Relaxed structures from a DFT study of a Ga vacancy near the interface of SiO2 on the polar faces of Al0.25Ga0.75N

They can include metastable forms and reference structures, such as a clean host or a free molecule. Learned potentials proposed many of the starting structures, and made any amorphous part.

A periodic cell (Al40Ga117H12N150O146Si66, charge -1, net moment 2 μB), relaxed in HSE06:
531
Lattice="11.0371 11.4701 0 -11.9201 11.4701 0 0.8757 -0.6175 24.9292" pbc="T T T"
N -2.981 7.176 0.496
N -9.176 8.836 0.454
N 2.301 8.836 0.45
N -3.423 18.651 0.486
N -6.853 11.061 0.601
N 4.626 11.063 0.589
N -2.073 4.153 0.696
N 3.296 5.713 0.72
N 0.167 6.443 0.721
N -6.055 7.929 0.7
N 5.424 7.932 0.686
N -2.515 15.624 0.686
N -5.68 16.358 0.738
N 2.855 17.181 0.729
N -0.276 17.911 0.712
N 7.785 10.323 0.84
N 5.8 16.358 0.756
N -1.161 21.038 0.839
N -1.106 1.132 0.934
N 1.037 3.39 0.861
N -0.718 9.562 0.856
N -3.693 10.319 0.858
N -10.036 11.882 0.875
N 1.444 11.88 0.878
N -1.548 12.602 0.942
N -4.695 13.372 0.879
N 6.785 13.371 0.876
N 0.594 14.86 0.863
N -7.785 14.163 0.961
N 3.695 14.16 0.964
Ga -1.178 7.71 1.245
Ga -7.384 9.298 1.226
Ga 4.098 9.3 1.228
Ga -3.893 16.877 1.243
Ga -1.622 19.188 1.226
Ga -3.447 5.402 1.26
Ga 1.93 7.032 1.283
Ga -4.256 8.508 1.316
Ga 7.215 8.52 1.319
Al -10.425 10.064 1.289
Al 1.06 10.06 1.297
Ga -8.175 12.318 1.325
Ga 3.311 12.311 1.33
Ga -0.767 16.167 1.348
Ga 1.482 18.5 1.275
Ga -2.467 2.387 1.422
Ga 2.79 3.975 1.438
Ga -0.321 4.695 1.353
Al 5.022 6.173 1.379
Al -1.988 10.852 1.446
Al 9.483 10.852 1.447
Ga 6.354 11.549 1.369
Ga -5.125 11.554 1.363
Ga -2.908 13.864 1.416
Ga 2.349 15.437 1.437
Al 4.58 17.638 1.385
Al 0.591 1.652 1.468
Al 0.154 13.12 1.469
Ga -6.011 14.643 1.508
Ga 5.471 14.632 1.514
N -3.442 5.449 3.246
N -1.202 7.719 3.22
N -7.369 9.227 3.225
N 4.104 9.234 3.203
N 1.104 9.981 3.21
N -3.888 16.914 3.226
N -1.637 19.195 3.198
N 0.668 21.453 3.203
N 0.629 1.644 3.326
N -0.309 4.691 3.294
N 5.009 6.203 3.261
N 1.978 7.014 3.265
N -4.317 8.483 3.262
N 7.157 8.485 3.254
N -2.034 10.794 3.317
N 9.451 10.791 3.305
N -5.145 11.558 3.31
N 6.327 11.554 3.299
N -8.191 12.325 3.293
N 3.284 12.326 3.295
N 0.185 13.115 3.33
N -0.753 16.164 3.292
N 4.566 17.689 3.283
N 1.534 18.484 3.259
N 2.809 3.999 3.366
N -2.947 13.876 3.356
N 8.532 13.871 3.36
N -6.01 14.674 3.417
N 5.468 14.675 3.421
N 2.365 15.469 3.368
Ga -3.421 18.706 3.84
Ga -2.086 4.203 3.931
Al 3.276 5.754 3.927
Ga 0.173 6.481 3.882
Ga -2.962 7.218 3.897
Al -6.053 7.987 3.868
Al 5.419 7.983 3.91
Al 2.401 8.759 3.901
Ga -0.692 9.5 3.866
Ga -3.818 10.273 3.918
Ga -6.905 11.021 3.922
Ga 4.58 11.01 3.926
Ga -9.97 11.8 3.878
Ga 1.512 11.796 3.883
Ga -1.596 12.594 3.93
Ga 9.88 12.581 3.941
Ga 0.587 14.909 3.949
Ga -2.536 15.686 3.925
Al 5.88 16.443 3.924
Al -5.605 16.452 3.92
Al 2.822 17.219 3.912
Ga -0.28 17.958 3.873
Al 1.944 20.23 3.885
Ga -1.142 20.977 3.858
Ga 1.033 3.436 3.952
Ga 7.654 10.263 3.996
Ga -4.712 13.345 3.972
Ga 6.766 13.325 3.984
Ga -7.799 14.13 3.95
Ga 3.683 14.122 3.953
N 5.269 7.976 5.72
N 3.215 5.731 5.823
N -2.958 7.247 5.849
N -6.062 8.029 5.778
N 2.375 8.754 5.824
N -0.716 9.516 5.812
N -9.973 11.814 5.824
N 1.49 11.817 5.827
N -5.603 16.434 5.818
N 5.881 16.453 5.818
N 2.796 17.227 5.814
N -3.196 18.525 5.75
N 1.969 20.211 5.813
N -1.129 20.994 5.808
N 0.997 3.447 5.88
N -2.039 4.217 5.875
N 0.183 6.453 5.855
N -3.86 10.309 5.875
N 7.672 10.445 5.856
N -6.879 11.008 5.886
N 4.592 11.013 5.887
N -1.604 12.582 5.865
N 9.907 12.606 5.87
N -4.733 13.308 5.907
N 6.733 13.336 5.914
N -7.808 14.115 5.89
N 3.665 14.124 5.891
N 0.549 14.919 5.879
N -2.482 15.675 5.874
N -0.236 17.922 5.85
Al -0.295 4.695 6.448
Al 1.937 6.986 6.415
Al 4.183 9.229 6.433
Al -7.333 9.255 6.446
Ga 1.051 10.033 6.446
Ga -2.052 10.78 6.442
Ga 9.403 10.786 6.427
Ga 8.536 13.856 6.444
Al -0.741 16.172 6.449
Al 1.498 18.454 6.419
Ga 0.619 21.512 6.447
Ga 0.623 1.631 6.467
Ga 2.778 3.961 6.454
Ga -3.399 5.461 6.512
Ga 5.023 6.301 6.481
Ga -1.175 7.743 6.452
Ga -4.303 8.506 6.492
Al 6.348 11.532 6.462
Al -5.157 11.557 6.481
Ga -8.219 12.312 6.476
Ga 3.264 12.303 6.471
Ga 0.173 13.095 6.464
Ga -2.942 13.86 6.453
Ga -6.033 14.66 6.486
Ga 5.451 14.664 6.484
Ga 2.336 15.429 6.452
Ga -3.876 16.898 6.532
Ga 4.573 17.721 6.498
Ga -1.568 19.247 6.468
N -0.298 4.665 8.335
N 1.925 6.961 8.33
N -0.742 16.139 8.335
N 1.492 18.432 8.325
N 0.654 1.58 8.415
N 2.807 3.912 8.393
N -1.209 7.769 8.4
N -7.299 9.231 8.362
N 4.171 9.229 8.371
N -10.41 10.093 8.417
N 1.052 10.097 8.418
N -2.049 10.769 8.38
N 9.453 10.774 8.381
N -5.163 11.578 8.378
N 6.307 11.589 8.375
N -8.247 12.353 8.435
N 3.224 12.356 8.434
N 0.199 13.052 8.41
N -2.948 13.853 8.374
N 8.533 13.856 8.37
N -6.058 14.698 8.446
N 5.415 14.706 8.444
N 2.364 15.391 8.389
N -1.638 19.241 8.406
N -3.447 5.444 8.467
N 5.054 6.24 8.505
N -4.348 8.482 8.459
N -3.89 16.907 8.475
N 4.618 17.719 8.495
N 7.133 8.477 8.765
Ga 0.112 6.461 8.925
Ga 2.374 8.768 8.894
Ga 7.663 10.321 8.942
Al -7.806 14.146 8.937
Al 3.672 14.146 8.931
Ga -0.317 17.93 8.932
Ga 1.942 20.234 8.906
Ga 1.031 3.391 9.029
Ga -2.067 4.162 9.007
Ga 3.274 5.677 9.016
Ga -3.826 10.282 8.994
Ga -6.918 11.039 9.018
Ga 4.56 11.033 9.006
Al -9.967 11.84 9.033
Al 1.505 11.84 9.024
Ga -1.616 12.571 8.963
Ga 9.87 12.577 8.955
Ga -4.718 13.381 9.017
Ga 6.76 13.382 9.005
Ga 0.588 14.861 9.027
Ga -2.506 15.628 9.014
Ga 2.839 17.152 9.024
Ga -2.969 7.237 9.097
Al -6.057 8.007 9.146
Ga -0.712 9.535 9.058
Al -5.614 16.425 9.14
Al 5.876 16.422 9.131
Ga -3.372 18.675 9.115
Ga -1.147 21.015 9.064
Al 5.356 7.987 9.181
N 2.348 8.692 10.841
N -7.837 14.191 10.777
N 3.639 14.191 10.773
N 1.916 20.158 10.844
N -2.05 4.105 10.921
N 0.146 6.486 10.851
N -3.793 10.29 10.913
N 7.688 10.294 10.893
N -1.628 12.585 10.867
N 9.856 12.588 10.864
N -2.49 15.572 10.926
N -0.285 17.955 10.856
N 0.987 3.309 10.976
N 3.196 5.719 11.012
N -2.951 7.24 11.039
N -6.952 11.019 11.01
N 4.522 11.016 11.006
N -9.937 11.853 10.987
N 1.533 11.854 10.979
N -4.669 13.382 10.968
N 6.809 13.384 10.959
N 0.546 14.778 10.974
N 2.762 17.191 11.011
Al 1.87 6.953 11.141
N -6.139 8.077 11.139
N -0.669 9.575 11.06
N -5.611 16.399 11.106
N 5.869 16.401 11.096
N -3.375 18.699 11.061
N -1.099 21.045 11.066
N 5.317 8.071 11.173
Al 1.436 18.422 11.157
Ga 3.343 12.455 11.444
Al 0.541 1.541 11.542
Ga -0.286 4.672 11.51
Ga -10.313 10.046 11.537
Ga 1.154 10.045 11.52
Ga -2.055 10.83 11.521
Ga 9.425 10.832 11.507
Ga -5.133 11.582 11.513
Ga 6.344 11.581 11.497
Ga -8.131 12.46 11.466
Al 0.099 13.009 11.541
Al -2.903 13.836 11.543
Al 8.575 13.836 11.534
Ga -0.725 16.142 11.513
Ga 2.741 3.891 11.643
Ga -6.104 14.548 11.577
Ga 5.378 14.547 11.57
Ga 2.303 15.358 11.642
Ga -3.321 5.404 11.656
Ga -1.153 7.733 11.725
Ga -4.264 8.54 11.676
Ga 7.21 8.543 11.66
Al -7.539 9.33 11.654
Al 3.926 9.334 11.665
Ga -3.765 16.867 11.67
Ga -1.582 19.208 11.739
Ga 4.959 6.21 11.809
Ga 4.53 17.685 11.793
O -6.831 13.475 13.039
O 4.658 13.488 13.035
O -8.768 9.703 13.111
O 2.71 9.704 13.116
O 0.234 0.956 13.16
H 2.799 3.777 13.168
O -0.103 5.145 13.248
H -0.945 7.852 13.244
O -0.21 12.421 13.158
O -2.607 13.605 13.235
O 8.871 13.609 13.228
H 2.349 15.252 13.167
O -0.545 16.615 13.25
O -4.987 11.398 13.283
O 6.492 11.392 13.267
H -1.352 19.322 13.255
O -2.788 5.259 13.375
O -3.952 8.921 13.443
O 7.538 8.921 13.428
O -3.231 16.706 13.386
O 4.969 6.04 13.638
O 4.532 17.537 13.624
O -2.398 11.044 13.718
O 9.082 11.047 13.711
Si -1.623 12.552 13.938
Si 9.853 12.555 13.932
Si -3.979 10.412 14.026
Si 7.503 10.411 14.013
Si -1.399 5.238 14.182
Si -1.84 16.701 14.187
Si -6.707 13.747 14.646
Si 4.781 13.751 14.641
O 3.285 7.693 14.693
Si -8.466 9.271 14.694
Si 3.017 9.272 14.696
O 2.835 19.162 14.696
O -5.535 14.887 14.796
O 5.944 14.898 14.798
O -7.09 10.05 14.943
O 4.391 10.054 14.947
Si 4.142 6.346 14.983
Si 3.705 17.82 14.975
O -1.309 4.005 15.219
O -1.388 6.548 15.173
O -8.181 14.18 15.156
O 3.303 14.173 15.153
O -1.741 15.471 15.226
O 2.569 16.683 15.237
O -1.834 18.015 15.172
O 2.997 5.219 15.254
O -0.851 1.459 15.468
O 6.935 10.477 15.539
O -1.284 12.925 15.472
O -4.549 10.479 15.55
O -6.299 12.489 15.561
O 5.194 12.492 15.554
O 1.162 3.221 15.684
O 0.729 14.689 15.687
Si 2.692 3.737 15.826
O -9.607 9.555 15.809
O 1.877 9.551 15.814
Si 2.26 15.206 15.821
O -3.719 5.579 15.911
Si -6.09 10.923 15.86
Si 5.396 10.925 15.856
O -4.166 17.048 15.91
Si -0.406 2.944 15.997
Si -0.838 14.411 16.003
Si -4.789 15.533 16.087
Si 6.692 15.537 16.089
O -6.418 6.548 16.341
O 5.057 6.546 16.348
Si -2.526 6.659 16.294
Si -2.972 18.128 16.294
O -2.838 8.254 16.533
O 8.637 8.252 16.532
O -0.563 9.651 16.655
O -3.765 14.472 16.744
O 7.712 14.471 16.746
O -1.008 21.122 16.655
Si 0.967 9.392 17.16
O -5.973 15.717 17.181
O 5.509 15.722 17.184
Si 0.522 20.864 17.158
O 2.972 3.778 17.396
Si -2.008 9.384 17.36
Si 9.466 9.384 17.359
O -6.55 10.579 17.361
O 4.941 10.587 17.361
O 2.544 15.255 17.389
O -0.842 3.042 17.567
O -2.875 10.729 17.643
O 8.597 10.728 17.644
O -1.28 14.506 17.57
Si 5.598 5.744 17.682
O -2.004 6.171 17.748
Si 5.159 17.22 17.68
O -2.449 17.638 17.746
O 1.078 7.938 17.916
O 0.636 19.409 17.911
Si -2.391 2.955 18.078
Si -2.832 14.424 18.077
O -10.043 10.538 18.225
O 1.434 10.539 18.228
O -4.55 6.269 18.506
O 6.926 6.262 18.508
O 4.391 5.62 18.738
Si 2.692 16.076 18.748
O 3.952 17.097 18.737
Si 3.128 4.602 18.752
Si -3.038 5.769 18.928
O -1.6 8.907 18.856
Si -6.533 11.016 18.915
Si 4.948 11.019 18.916
O -3.025 13.048 18.877
O 8.457 13.049 18.878
Si -3.48 17.236 18.929
O -2.045 20.376 18.854
O 1.829 5.54 18.971
Si -3.441 11.503 18.973
Si 8.038 11.504 18.976
O 1.389 17.01 18.961
O -2.876 4.157 19.067
O -7.425 12.36 19.111
O 4.052 12.361 19.111
O -3.317 15.624 19.067
O -5.011 11.407 19.202
O 6.468 11.413 19.21
Si 1.387 7.065 19.275
Si 0.946 18.534 19.269
O 3.385 3.423 19.813
O -7.022 9.73 19.792
O 4.455 9.731 19.79
Si -10.228 11.089 19.752
Si 1.251 11.091 19.755
O 2.944 14.896 19.808
O 2.111 1.164 19.964
O 2.62 7.806 20.005
O 1.67 12.637 19.965
O 2.178 19.274 20.001
Si -8.329 13.317 20.077
Si 3.15 13.32 20.076
Si -1.515 9.836 20.189
Si 9.964 9.835 20.187
O -0.281 10.865 20.175
O 11.198 10.864 20.169
O -2.56 6.489 20.286
O 0.106 6.891 20.273
O -2.808 10.781 20.277
O 8.673 10.779 20.279
O -3 17.957 20.285
O -0.334 18.353 20.268
Si -8.203 9.096 20.713
Si 3.277 9.099 20.716
O -9.333 10.246 20.794
O 2.146 10.25 20.796
Si -1.284 7.122 21.06
Si -1.723 18.589 21.057
O -1.424 8.714 21.325
O -1.855 20.181 21.319
O -7.569 13.353 21.494
O 3.911 13.361 21.493
O -6.127 11.213 22.108
O 5.344 11.215 22.108
O -7.836 8.648 22.234
O 3.639 8.651 22.237
O -1.382 6.463 22.565
Si -6.67 12.63 22.601
Si 4.806 12.633 22.601
O -1.819 17.932 22.564
O 5.359 4.199 23.226
O -5.331 8.637 23.181
O 6.151 8.637 23.165
O 4.926 15.677 23.235
O 0.001 4.298 23.301
O 2.766 4.709 23.344
O 1.563 7.316 23.259
O -0.438 15.757 23.289
O 1.131 18.779 23.256
O -1.254 1.93 23.38
O -2.692 4.106 23.4
O -4.075 6.26 23.409
O -5.479 13.414 23.372
O -1.698 13.389 23.382
O 5.998 13.417 23.372
O -3.134 15.561 23.381
O 2.328 16.173 23.351
O -4.512 17.732 23.4
O 1.555 0.87 23.513
O 4.687 6.613 23.548
Ga -5.453 10.375 23.546
Ga 6.028 10.374 23.542
O 1.112 12.343 23.523
O -2.741 8.33 23.58
O 8.741 8.339 23.56
Si 2.71 8.379 23.562
O -1.137 10.347 23.643
O 10.34 10.355 23.622
O -3.709 10.903 23.589
O 7.77 10.909 23.568
O 4.241 18.085 23.559
Si 2.272 19.846 23.558
Ga 1.208 5.575 23.7
Si -2.519 6.745 23.688
O -9.444 9.865 23.675
O 2.03 9.869 23.675
O -7.789 12.134 23.74
O 3.684 12.144 23.739
Ga -4.898 15.19 23.728
Ga 6.584 15.186 23.739
Ga 0.765 17.037 23.692
Si -2.96 18.227 23.682
Si -1.26 3.468 23.811
Si 6.158 7.239 23.847
Si -1.704 14.932 23.799
Ga -0.193 0.595 23.89
Si 4.215 5.08 23.852
Si -5.323 7.236 23.856
Ga -0.633 12.06 23.895
Si 3.775 16.548 23.86
Si -2.608 9.853 24.021
Si 8.871 9.861 24.007
Si -9.193 11.415 24.048
Si 2.286 11.416 24.052
H 1.939 2.755 24.767
H 0.105 9.042 24.766
H -3.857 12.725 24.785
H 7.625 12.721 24.782
H 1.497 14.221 24.77
H -0.34 20.526 24.751
H -6.819 13.582 24.878
H 4.662 13.576 24.881
